First-principles data

Compound, System, Theory, Remark, Result
bare Cu(111), "reaction C4H7O2* + H2O → nPrCOOH + OH* at a full inhibitor layer of butanoic acid (bound by nPrCOOH → C4H7O2* + ½ H2; 6.1 per nm²), 1.48 nm² cell, gas at 10 Pa", transition-state theory on optB88-vdW//r2SCAN+rVV10, "r2SCAN+rVV10 missed its lab check on layers' densities and losses; a higher saddle may lie on the way; a lower path may exist; may be too slow, as its settled product isn't used", base-10 logarithm of the reverse rate coefficient in s⁻¹ at 250 °C 7.4; log10 of the fraction of impinging molecules that react at 250 °C -8.1
"wz-CoO(0001) with 5.7 bridging OH nm⁻², as a model of the native oxide on cobalt", "reaction C4H9S* + H2O → BuSH + OH* at a full inhibitor layer of butanethiol (bound by BuSH + OH* → C4H9S* + H2O; 5.7 per nm²), A = 1.40 nm², P = 10 Pa", transition-state theory on rev-vdW-DF2//r2SCAN+rVV10, "r2SCAN+rVV10 missed its lab check on layers' densities and losses; may be too slow, as its settled product isn't used; this method nearly closes the oxide's gap", "base-10 logarithm of the reverse rate coefficient in s⁻¹ at 250 °C 11.5; E_a for desorption of the gaseous product (Arrhenius, 250 °C) 0.99 eV; lg(k_des/s⁻¹) for gaseous product desorption, T = 250 °C 9.2; log10 of the fraction of impinging molecules that react at 250 °C -9.8"
bare TiN(100) slab, "reaction Co(CO)3(NO) → O* + C3CoNO3* at a full inhibitor layer of butanethiol (bound by BuSH → C4H9S* + ½ H2; 5.6 per nm²), A = 1.78 nm², P = 10 Pa", transition-state theory on rev-vdW-DF2//r2SCAN+rVV10, "not checked against measurements; a higher saddle may lie on the way; an unconfirmed saddle; the inhibitors move aside, over an unknown barrier; the reference layer relaxed to a lower form; with estimated vibrations", base-10 logarithm of the reverse rate coefficient in s⁻¹ at 250 °C -0.4; log10 of the fraction of impinging molecules that react at 250 °C -32.5
clean (10-10) surface of ruthenium, "reaction RuO4 → RuO3* + O*, A = 0.92 nm², P = 10 Pa", transition-state theory on rev-vdW-DF2//r2SCAN+rVV10, this method missed its lab check on sticking probabilities; a higher saddle may lie on the way; its electronic state is in doubt; other bonds change too; r2SCAN+rVV10's magnetism here may be an artefact, base-10 logarithm of the reverse rate coefficient in s⁻¹ at 250 °C 10.0
bare Ir(111), "reaction C4H9S* → C4H9* + S* at a full inhibitor layer of butanethiol (bound by BuSH → C4H9S* + ½ H2; 5.7 per nm²), 1.59 nm² cell", transition-state theory on rev-vdW-DF2//r2SCAN+rVV10, r2SCAN+rVV10 missed its lab check on layers' densities and losses; the products may lie far above their lowest places; with estimated vibrations, base-10 logarithm of the reverse rate coefficient in s⁻¹ at 250 °C 7.9
bare C54-TiSi2(001), "reaction MoCl5 → MoCl4* + Cl* at a full inhibitor layer of bis(dimethylamino)dimethylsilane (bound by SiMe2(NMe2)2 → SiC4H12N* + C2H6N*; 1.3 per nm²), 1.57 nm² cell, gas at 10 Pa", transition-state theory on r2SCAN+rVV10, "not checked against measurements; from a constrained structure, not a true saddle; other bonds change too; the inhibitors move aside, over an unknown barrier; the slab has a lower form; with estimated vibrations", base-10 logarithm of the reverse rate coefficient in s⁻¹ at 400 °C 11.1
amorphous HfO2 with 6.7 OH/nm², "reaction SiH3Cl → SiH3* + Cl*, A = 1.19 nm², P = 10 Pa", transition-state theory on optB88-vdW//r2SCAN+rVV10, "r2SCAN+rVV10 missed its lab check on sticking probabilities; a lower path may exist; an adduct forms first, over the path's highest saddle; one patch of a glass that a learned potential made; other bonds change too", base-10 logarithm of the reverse rate coefficient in s⁻¹ at 250 °C 4.8
clean (110) surface of molybdenum, "reaction CH3S* → CH3* + S* at a full inhibitor layer of methanethiol (bound by MeSH → CH3S* + ½ H2; 7.8 per nm²), supercell area of 1.54 nm²", transition-state theory on optB88-vdW//r2SCAN+rVV10, r2SCAN+rVV10 missed its lab check on layers' densities and losses; the products may lie far above their lowest places; with estimated vibrations, base-10 logarithm of the reverse rate coefficient in s⁻¹ at 250 °C 4.8
"bare cubic TaN(100), distorted", "reaction HfCp2Cl2 → Hf(C5H5)2Cl* + Cl* (HfCp2Cl2 = dichlorobis(cyclopentadienyl)hafnium), A = 1.54 nm², P = 10 Pa", transition-state theory on r2SCAN+rVV10, this method missed its lab check on sticking probabilities; a structure isn't fully relaxed; the ideal slab's distortion is peculiar to this cell, base-10 logarithm of the reverse rate coefficient in s⁻¹ at 250 °C 7.0
clean (110) surface of tungsten, "reaction [C4H9S]* + WF6 → F* + [C4H9S]WF5* at a full inhibitor layer of butanethiol (bound by BuSH → C4H9S* + ½ H2; 6.1 per nm²), A = 1.48 nm², P = 10 Pa", transition-state theory on rev-vdW-DF2//r2SCAN+rVV10, "not checked against measurements; a higher saddle may lie on the way; an inhibitor lifts off the surface, over an unknown barrier; from a constrained structure, not a true saddle; includes a rearrangement of the surface; the top may be a constrained point on the way into the layer; with estimated vibrations", base-10 logarithm of the reverse rate coefficient in s⁻¹ at 400 °C 6.4
clean (0001) surface of cobalt, "reaction CoCp(CO)2 → Co(C5H5)(CO)* + CO* (CoCp(CO)2 = dicarbonyl(cyclopentadienyl)cobalt) at a full inhibitor layer of acetylacetone (enol) (bound by Hacac → C5H7O2* + ½ H2; 2.7 per nm²), less one molecule per cell,, A = 1.47 nm², P = 10 Pa", transition-state theory on optB88-vdW//r2SCAN+rVV10, "not checked against measurements; a structure isn't fully relaxed; from a constrained structure, not a true saddle; with estimated vibrations", base-10 logarithm of the reverse rate coefficient in s⁻¹ at 250 °C 11.3
amorphous SiO2 with 4.1 OH/nm², "reaction [C6H5O3P]H* + MoO2Cl2 → [C6H5O3P]MoO2Cl* + HCl at a full inhibitor layer of phenylphosphonic acid (bound by PhPO3H2 + OH* → PC6H6O3* + H2O; 3.4 per nm²), less one molecule per cell,, A = 1.45 nm², P = 10 Pa", transition-state theory on optB88-vdW//r2SCAN+rVV10, not checked against measurements; a chelated product may be lower; one patch of a glass that a learned potential made; the slab has a lower form; with estimated vibrations, base-10 logarithm of the reverse rate coefficient in s⁻¹ at 400 °C 11.4
"non-crystalline RuO2 skin on Ru(0001) carrying 3.8 OH groups per nm² (native oxide of ruthenium, modelled)", "reaction O-H* + Hf(NEtMe)4 → O-Hf(NEtMe)3* + HNEtMe (Hf(NEtMe)4 = tetrakis(ethylmethylamido)hafnium), A = 1.57 nm², P = 10 Pa", transition-state theory on rev-vdW-DF2//r2SCAN+rVV10, "this method missed its lab check on sticking probabilities; a lower path may exist; a lower, reacted state exists; a structure isn't fully relaxed; assumes that the by-product leaves before the product settles; its electronic state is in doubt; one patch of a glass that a learned potential made; with estimated vibrations", base-10 logarithm of the reverse rate coefficient in s⁻¹ at 250 °C 7.8
bare NiAl(110) slab, "reaction MoO2Cl2 → MoO2Cl* + Cl* at a full inhibitor layer of butanethiol (bound by BuSH → C4H9S* + ½ H2; 6.5 per nm²), A = 0.92 nm², P = 10 Pa", transition-state theory on optB88-vdW//r2SCAN+rVV10, "not checked against measurements; a product has no bond to the surface, and might desorb; an inhibitor lifts off the surface, over an unknown barrier; from a constrained structure, not a true saddle; includes a rearrangement of the surface; the inhibitors move aside, over an unknown barrier; the top may be a constrained point on the way into the layer; with estimated vibrations", base-10 logarithm of the reverse rate coefficient in s⁻¹ at 400 °C 2.0
amorphous Al2O3 with 7.2 OH/nm², "reaction O-H* + SiMe2(C2H4CF3)(NMe2) → O-SiMe2(C2H4CF3)* + HNMe2 (SiMe2(C2H4CF3)(NMe2) = (dimethylamino)dimethyl(3,3,3-trifluoropropyl)silane), A = 1.11 nm², P = 10 Pa", transition-state theory on ωB97M-V//r2SCAN+rVV10, r2SCAN+rVV10 missed its lab check on sticking probabilities; a higher saddle may lie on the way; one patch of a glass that a learned potential made; the saddle covers only part of the step; the slab has a lower form, base-10 logarithm of the reverse rate coefficient in s⁻¹ at 250 °C -3.0
a-Si3N4 with 4.3 NH2/nm² and 4.3 NH/nm², "reaction APTES → SiC9H23NO3* (in which the surface's N-Si bond parts; APTES = (3-aminopropyl)triethoxysilane), A = 1.16 nm², P = 10 Pa", transition-state theory on rev-vdW-DF2//r2SCAN+rVV10, this method missed its lab check on sticking probabilities; its edge-sharing tetrahedra may be unusually reactive; one patch of a glass that a learned potential made; other bonds change too; the slab has a lower form, base-10 logarithm of the reverse rate coefficient in s⁻¹ at 250 °C -2.5